Simulation summary

compound, case, theory, remark, squared thickness-mode coupling factor k_t² [%]
Y-doped wurtzite AlN with Y on 16.7% of cation sites, "(0001)-oriented film at 0% biaxial strain, single Al40Y8N48 special quasirandom structure", PBEsol, the same calculation in r2SCAN+rVV10 missed its lab check, 11.3
"AlN (wurtzite), B content 4.17% and Lu content 4.17% of cation sites", "stress-free, Al44B2Lu2N48 SQS supercell, one configuration", PBEsol, the same calculation in r2SCAN+rVV10 missed its lab check, 7.6
Lu-doped wurtzite AlN with Lu on 16.7% of cation sites, "(0001)-oriented film at -1% biaxial strain, single Al40Lu8N48 special quasirandom structure", LDA, the same calculation in r2SCAN+rVV10 missed its lab check, 9.5
wurtzite GaN with Sr on 8.33% of the cation sites and Si on 8.33% of the cation sites, "stress-free, one quasi-random Ga40Sr4Si4N48 cell", PBEsol, not checked against measurements, 2.5